Calculated properties

DD-r²SCAN gives the point defect Ti_B in BN (space group F-43m) (spin magnetic moments of 1 and 2 μB in charge states 0 and -1, respectively) a mass-weighted displacement ΔQ between the charge states (0/-1) of 0.48 amu^½ Å and a largest displacement of an atom between the charge states (0/-1) of 0.05 Å. hybrid DFT (HSE06) gives N on O's site in anatase TiO2 (space group I41/amd) (net spin 2 μB at charge +3 and 1 μB at charge +2, in a metastable form at charge +3) (remark: one charge is never the lowest (negative U)) a mass-weighted displacement ΔQ between the charge states (+3/+2) of 4.93 amu^½ Å and a largest displacement of an atom between the charge states (+3/+2) of 0.81 Å.